We ran DFT-PBEsol on Sr2HfTiO6 (space group I4/m, tetragonal) (shear strain of +4.5% between the [001] and [110] directions) and found that its elastic strain energy is 6.572 meV per atom and its shear stress is 4.075 GPa.
We ran DFT (r2SCAN) on Ga3AlP2SbAs (space group P1, triclinic) and found that its CBM effective mass is 0.14 mₑ.
We ran PET-OMat-S (machine-learned potential) on Ru7RhNi2 (space group P3m1, trigonal) and found that its single-crystal elastic constant C44 is 111.6 GPa, its ν (Hill average) is 0.284, its isotropic aggregate V_P is 6.205 km/s, its polycrystalline shear wave velocity is 3.410 km/s and its elastic-constant Debye temperature T_D is 477.6 K.
We ran PBEsol+D3(BJ) on Al2SeSCl2 (space group Pm, monoclinic) (+2.4% [010] uniaxial strain) (remark: doubtful) and found that its CBM effective mass is 0.39 mₑ.
When CsLi3Ta4S12 (space group Im-3, cubic) is calculated with N12, the cell volume per atom is 19.2 Å³/atom.
When Mn2Co2Al7 (space group C2/m, monoclinic) (biaxially strained by -2% in the (001) plane) is calculated with DFT (r2SCAN), the calculated bandgap energy is 0.00 eV.
When Pt3CuAl3 (space group R3m, rhombohedral) is calculated with EAM (force field) (remark: doubtful: it relaxed to a cell whose proportions differ from the given one's by over 8%), the softest optical mode frequency at q = 0 (negative if unstable) is 41.31 cm⁻¹.
We ran TM on VCuO2 (space group P63/mmc, hexagonal) and found that its cell volume per atom is 10.2 Å³/atom.